Crystal  Symmetry  System  Method  Result
hexagonal NbMnSi  P-62m  double counting: fixed, kelvin: 600  PBEsol+DMFT at 600 K with a fixed double counting, paramagnetic  charge gap of the paramagnetic DMFT solution 0.0 eV; m*/m_DFT from DMFT 3.1; DMFT Sommerfeld coefficient Cel/T per formula unit 26.0 mJ/(mol K²); largest long-lived local moment along one axis in paramagnetic DMFT 1.6 Bohr magnetons; largest DMFT instantaneous local moment m_inst along the spin quantisation axis 2.46 Bohr magnetons
monoclinic NiNbN2  C2/m  double counting: fixed, kelvin: 600  PBEsol+DMFT at 600 K with no U on the anions and a fixed double counting, paramagnetic  charge gap of the paramagnetic DMFT solution 0.0 eV; m*/m_DFT from DMFT 2.7; DMFT Sommerfeld coefficient Cel/T per formula unit 41.4 mJ/(mol K²); largest long-lived local moment along one axis in paramagnetic DMFT 0.6 Bohr magnetons; largest DMFT instantaneous local moment m_inst along the spin quantisation axis 1.55 Bohr magnetons
cubic CdMn6O8  Fm-3m  double counting: following, kelvin: 600  PBEsol+DMFT at 600 K, paramagnetic  charge gap of the paramagnetic DMFT solution 0.0 eV; largest long-lived local moment along one axis in paramagnetic DMFT 4.6 Bohr magnetons; largest DMFT instantaneous local moment m_inst along the spin quantisation axis 4.61 Bohr magnetons
Mg2NiRh4PtB2  P4/mbm  double counting: fixed, kelvin: 600  PBEsol+DMFT at 600 K with a fixed double counting, paramagnetic  charge gap of the paramagnetic DMFT solution 0.0 eV; m*/m_DFT from DMFT 2.6; DMFT Sommerfeld coefficient Cel/T per formula unit 50.1 mJ/(mol K²); largest long-lived local moment along one axis in paramagnetic DMFT 0.7 Bohr magnetons; largest DMFT instantaneous local moment m_inst along the spin quantisation axis 1.17 Bohr magnetons